When Hf3O8Ti in Immm (-1.5% uniaxial strain along [100]) is calculated with PET-OMat-S (machine-learned potential), the cell volume per atom is 12 Å^3/atom.